DFT results

r2SCAN+U run on La₂CuFeO₆ (space group R3̄) finished: NN Fe–O separation = 1.97 Å, NN Cu–O separation = 1.99 Å, NN La–O separation = 2.43 Å
r²SCAN run on Ti2Ni4Zn3 (space group C2/m) finished: shortest Zn–Zn bond length = 2.46 Å, NN Ti–Ni separation = 2.52 Å, NN Ni–Zn separation = 2.53 Å